DFT results

Within r2SCAN+rVV10, Sr-substituted polar orthorhombic HfO2 with Sr on 3.12% of cation sites and 1.56% of the O sites vacant to compensate it (epitaxial constraint: polar phase (111), biaxial strain +3%, orientation of lowest energy for this phase, 1 SQS, Hf31SrO63) (remark: not checked against measurements) is found to have a relative energy (polar Pca2_1 film = 0) of 0.0 meV per formula unit.
rock salt Al0.67Sc0.33N with Y on 2.08% of the cation sites (stress-free, one quasi-random Al31Sc16YN48 cell) was studied in DFT (LDA) (remark: the same calculation in HSE06 missed its lab check), where its calculated band gap (counting any defect levels) equals 0.95 eV.
the aqueous conversion of [Al(HO2)3(H2O)3] (octahedral, singlet, ligand bound by 3 O, protonated at O ×3) to [Al(HO2)2(H2O2)(OH)(H2O)2] (octahedral, singlet, ligand bound by 2 O and 1 OH, protonated at O ×3 and coordinated O) (balanced by liquid water; ligand, in any protonation state: peroxide) was studied in r2SCAN-D4/SMD//B3LYP-D4 with no outer waters (remark: not checked against measurements), where its ΔG°(25 °C) equals 0.0 kJ mol⁻¹.
H solute atom at the [1-10]-axis Σ3 symmetric tilt CSL boundary on the (111) plane of bcc Mo (one impurity atom per 0.69 nm²) was studied in RPBE (remark: only its sign in r2SCAN was checked against measurements), where its effect of solute on work of separation, per solute atom, Rice-Wang (positive = cohesion-enhancing, negative = embrittling), without solute rearrangement to other surface sites equals -0.30 eV.
a Ta vacancy in a stack of monoclinic HfO2(001) between TaN(001) electrodes (in the electrode's outer plane at interface 1, at a site bonded to 4 N + 1 O, 7.5×10¹³ per cm²) was studied in DFT-r2SCAN (remark: one site in one model; includes another atom's leaving its site), where its shortest distance d(N–O) across the vacancy site equals 2.69 Å.
Within transition-state theory on rev-vdW-DF2//r2SCAN+rVV10, the reaction Mo(CO)6 → Mo(CO)5* + CO at a full inhibitor layer of 1,2,4-triazole (bound by triazole + NH2* → C2H2N3* + NH3; 3.4 per nm²) on amorphous Si3N4 with 4.3×10¹⁴ cm⁻² NH2 and 4.3×10¹⁴ cm⁻² NH (surface cell area 1.16 nm², p = 10 Pa) (remark: not checked against measurements; its edge-sharing tetrahedra may be unusually reactive; one patch of a glass that a learned potential made; the slab has a lower form; with estimated vibrations) is found to have a log10 of the site-normalised net rate (s⁻¹) at 150 °C, parallel reactions not considered of -16.8, a log10 of the site-normalised net rate (s⁻¹) at 250 °C, parallel reactions not considered of -13.7 and a log10 of the site-normalised net rate (s⁻¹) at 350 °C, parallel reactions not considered of -11.5.
An O atom (bonded to 2 In, 1 Ga and 1 Zn; to 2 In and 1 Zn without the defect; 2.59 Å from the defect) at interstitial H (charge -1; as H on metal; nearest metals In at 1.8 Å, In at 1.9 Å, Ga at 3.1 Å, Ga at 3.2 Å and Zn at 3.4 Å) in amorphous InGaZnO4 (a-InGaZnO4) was studied in DFT-r2SCAN (remark: not checked against measurements; a learned potential made the glass; usually not the lowest form at this charge; includes a lasting rearrangement of the glass; without the cell's charged background, about 0.2 eV higher per unit of positive charge; with the core hole its sign may differ), where its O 1s XPS binding energy shift (initial-state approximation) referenced to the mean of all O sites in the defect-free film equals -0.72 eV and its initial-state O 1s core-level shift (CLS) from the same atom's binding energy in the pristine structure equals -0.20 eV.
Within r2SCAN+rVV10 on rescaled r2SCAN geometries, the V_Sc–O complex in cubic Al3Sc (scandium trialuminide) in Pm-3m, cubic (O in 3-fold Al coordination) (remark: not checked against measurements) is found to have a binding energy of interstitial oxygen to the vacancy excluding ZPE (positive for attraction) of 0.24 eV and a trapping energy of interstitial oxygen at the vacancy (positive if trapping is favourable, including r2SCAN zero-point energy) of 0.24 eV.
Aniline adsorbed on clean Cu(111) (0.88 nm² periodic slab model) was studied in rev-vdW-DF2//r2SCAN+rVV10 (remark: this method missed its lab check on desorption), where its non-dissociative adsorption energy (negative if bound) equals -0.86 eV.
Within r2SCAN+rVV10, a vacuum-separated Hf0.5Zr0.5O2 (001) slab containing 4 cation planes and constructed from the tetragonal structure (space group P42/nmc) (2 O replaced (2 F for each) per 26 Å² surface cell per side, layer-by-layer Hf/Zr ordering, indices of the 3.6 × 3.6 × 5.2 Å bulk cell) (remark: not checked against measurements; the film left that phase as it relaxed, and what it became depends on the search; the k-mesh can miss a band edge) is found to have a two-surface average ionization energy (IE) of 8.60 eV, an electron affinity χ (two-surface average) of 3.75 eV and a calculated band gap (counting any surface states) of 4.85 eV.
Within RPBE//rev-vdW-DF2, the reaction CHNH* → CNH* + H* on Si-terminated Mo3Si(110) (remark: not checked against measurements) is found to have a ΔE_rxn (species adsorbed separately) of 0.53 eV.
polar orthorhombic (Pca21) HfO2 with Cd on 9.38% of the cation sites and compensating vacancies on 4.69% of the O sites (stress-free, one quasi-random Hf29Cd3O61 cell) was studied in r2SCAN+rVV10, where its ρ equals 10.094 g/cm^3 and its effective frequency of the polar lattice vibrations equals 277 cm⁻¹.
Within ωB97M-V/SMD//B3LYP-D4, aqueous-phase scission of the silicon–germanium bond in SiH2(OH)-Ge(GeH3)3 (a molecular model for SiGe) by HF (with 3 extra explicit water molecules and 1 M etchant, via an associative route) (remark: this method missed its lab check; ωB97M-V's barriers for Ge and SiGe are far above those from measured etch rates) is found to have an activation free energy at 25 °C (largest rise from the reactants or any earlier minimum) of 54.6 kJ mol⁻¹, a log10 of the per-bond transition state theory rate in s⁻¹ at 25 °C in 1 M etchant of 3.2 and a per-bond log_10(k_TST/L mol⁻¹ s⁻¹) at 25 °C in the dilute limit of 3.2.
ZnO (P63mc) with La on 2.78% of the Zn sites (1.2×10²¹ cm⁻³) (periodic array of neutral dopants, at the undoped r2SCAN lattice, no spin-orbit coupling) was studied in LAK on r2SCAN geometries (remark: not checked against measurements), where its εF − εc equals 1.144 eV.
An O atom (bonded to 3 In and 1 Ga; to 2 In, 1 Ga and 1 Zn without the defect; 2.55 Å from the defect) at an O vacancy holding two H (charge 0; as two H on metals; the missing O was bonded to 3 In and 1 Zn; nearest metals In at 2.0 Å, In at 2.2 Å, In at 2.3 Å, Zn at 3.1 Å and Ga at 3.6 Å) in amorphous In-Ga-Zn oxide (In:Ga:Zn = 2:1:1) was studied in HSE06 on r2SCAN geometries (remark: such values missed their lab check; a learned potential made the glass), where its ¹⁷O quadrupolar coupling constant C_Q equals 2.52 MHz.
Within B2GP-PLYP-D3(BJ)//ωB97X-D3(BJ), the gas-phase ion-pair formation e⁻ + CuH(acac) → CuH⁺ + acac⁻ + e⁻ (acac: acetylacetonato) (remark: not checked against measurements) is found to have a 0 K thermochemical threshold energy of 9.31 eV.
Within DFT-r2SCAN, Mn replacing Ru at the peak of the γ-surface path for a 1/3[1-100] displacement on (0001) in hexagonal Ru (ruthenium) in P63/mmc, hexagonal (remark: not checked against measurements; the reference site may not be converged; this method probably overstates the magnetism) is found to have a segregation energy at the site closest to the fault plane (negative = bound) of -0.364 eV and a Δγ per 1% of sites (dilute random solution estimate) of -18.6 mJ/m².
Within r2SCAN+rVV10 on rescaled PBEsol geometries, the (335) surface plane of NiSi2 (nickel disilicide) (CaF2 type, unreconstructed, vicinal of (111), intact Si-Ni-Si terrace layer, 3rd lowest-energy edge (PBEsol, midpoint μ), min. CN = 4 at Ni, ΔN_Si = −1 per period vs. bulk + terraces) (remark: not checked against measurements) is found to have a work function φ of 4.60 eV.
An O atom (neighbours Ga at 1.83 Å (which has 5 O), In at 2.08 Å (4 O), In at 2.18 Å (6 O); 3.08 Å from the defect) at an O vacancy (charge +1; the missing O was bonded to 4 In; nearest metals In at 1.9 Å, In at 2.2 Å, In at 2.3 Å, In at 2.4 Å and Ga at 3.4 Å) in amorphous In-Ga-Zn oxide (In:Ga:Zn = 3:1:2) was studied in LAK on r2SCAN geometries (remark: not checked against measurements; a learned potential made the glass; it may ionize in a larger cell), where its ¹⁷O isotropic hyperfine coupling constant equals -40.1 MHz, its oxygen-17 principal hyperfine parameter A of smallest magnitude equals -27.6 MHz, its principal ¹⁷O hyperfine coupling constant of intermediate magnitude equals -27.9 MHz and its ¹⁷O hyperfine tensor eigenvalue of greatest magnitude equals -64.9 MHz.
V single atom on pristine 1H-phase MoSe2 monolayer, free-standing was studied in RPBE on r2SCAN+rVV10 geometries (remark: the same calculation in r2SCAN+rVV10 missed its lab check; the top is a crossing of two electronic states), where its transition-state energy relative to the isolated atom, for passage through the sheet equals -0.53 eV.
the gas-phase reaction Ir(EtCp)(CO)2 → Ir(EtCp)(CO) + CO was studied in a collision-limit estimate on CCSD(T)//PBE0-D3(BJ) (remark: not checked against measurements; a ground state's spin is unsure), where its log10 of an upper bound on the high-pressure rate constant in s⁻¹ at 200 °C equals -12.4, its log10 of an upper bound on the high-pressure rate constant in s⁻¹ at 300 °C equals -7.0 and its log10 of an upper bound on the high-pressure rate constant in s⁻¹ at 400 °C equals -3.2.
Within DFT-HSE06, O_i in a-In-Ga-Zn-O (In:Ga:Zn = 3:2:1) (at a site where it rests at charge 0 as a peroxide ion, with O bonded to In at 2.15 Å, Zn at 2.17 Å, In at 2.55 Å, and O bonded to Ga at 1.88 Å, Zn at 2.19 Å) (remark: a learned potential made the glass; not checked against measurements, and a related check on crystals missed; a single hole may be bound too weakly; one site in one model) is found to have an E_CBM - E(-1/0) of 0.45 eV, an E_CBM - E(-2/-1) of 1.17 eV, an acceptor ionization energy (-1/0) of 1.96 eV and an E(-2/-1) - E_VBM of 1.24 eV.
Within PW6B95-D3(BJ)//ωB97X-D3(BJ), the product complex of the gas-phase protolysis ZrF4 + HCl → ZrClF3 + HF (singlet) (remark: not checked against measurements) is found to have a ΔH(298 K) relative to separated reactants of -10.6 kJ mol⁻¹.
Within PBE0-D3(BJ), the gas-phase reaction BH2OH → BH2O + H (remark: not checked against measurements) is found to have a ΔH_298K of reaction of 398.3 kJ mol⁻¹ and a ΔS_rxn (298 K, 1 bar) of 113 J/(mol K).